ScGe2 (space group Cmcm), +1.2% uniaxial strain along [001] by MS1 -> density of states within about 0.2 eV of the Fermi level 0.380 states/eV per atom
LuAP (LuAlO3) (space group R3c, no. 161) by r2SCAN meta-GGA (remark: without LO-TO splitting) -> top optical phonon 764 cm-1
Cu2P (space group Fm-3m, no. 225) by r2SCAN meta-GGA -> lowest optical phonon at the zone centre (negative if imaginary) 149.2 cm⁻¹, electron-phonon coupling constant λ 0.296, electrons' mean free path at 300 K 11.70 nm
Ca4TaNbN6 (space group C2, no. 5) by PET-OMat-S (machine-learned potential) -> energy of formation -1.26 eV/atom
InGa2Sb3 (space group P63mc, no. 186) by r2SCAN meta-GGA (remark: doubtful) -> lattice thermal conductivity along the c axis at 300 K 9.678 W/(m K)
MgZn4S3Te2 (space group Imm2, no. 44) by HSE06 hybrid DFT -> lowest optical phonon at the zone centre (negative if imaginary) 42.35 cm⁻¹
BeAl2SiN4 (space group I-42m) by sX-LDA -> calculated smallest direct gap 4.449 eV
TiNH (space group F-43m), on the lattice of ZrNH by HSE06 hybrid DFT -> calculated band gap 1.29 eV
CsYS2 (space group P63/mmc) by SevenNet-l3i5 (machine-learned potential) -> volume 29.6 Å³/atom
CdZn3Se2Te2 (space group Cm, no. 8), (001) biaxial strain, ε = +3.6% by Stillinger-Weber (force field) -> lowest optical phonon at the zone centre (negative if imaginary) 69.28 cm⁻¹
Nb3TiC4 (space group Cmmm) by DFT (PBEsol) -> elastic Debye temperature 812.2 K
NbVCo2Sb2 (space group P-4m2, no. 115) by r2SCAN meta-GGA -> net moment 0.33 μB/atom